Simulation summary

The complex formed by an O vacancy and an O vacancy (V_O–V_O) in baddeleyite (zirconium dioxide) (charge -1, spin 1/2, on the O site with 4 Zr at a mean 2.21 Å and the O site with 4 Zr at a mean 2.21 Å, about Ci symmetry, nucleus: Zr with 7 O at 2.05 to 2.28 Å, 4.07 Å from the atom with the most spin, mean of 2 alike) was studied in DD-PBE0 on HSE06 geometries (remark: hardly checked against measurements for such a metal; the orbital term is left out, and may be large; the isotropic part lacks core polarization), where its b(⁹¹Zr) (axial hf coupling, A∥ = a + 2b) equals 0.12 MHz.